| crystal | system | functional | remark | ⁷³Ge Fermi contact hyperfine interaction [MHz] | anisotropic ⁷³Ge hyperfine coupling constant b (A∥ = a + 2b) [MHz] |
|---|---|---|---|---|---|
| diamond-cubic Ge | substitutional chromium atom, at the measured lattice, charge -1, spin 3/2, about C3v symmetry, nucleus: Ge with 4 Ge at 2.42 to 2.45 Å, 4.12 Å from the atom with the most spin, mean of 3 alike | PBEsol on HSE06 geometries | may be spin-contaminated; sensitive to the k-mesh; rough, as it's sensitive to the k-mesh; the isotropic part lacks core polarization | -10.7 | -0.14 |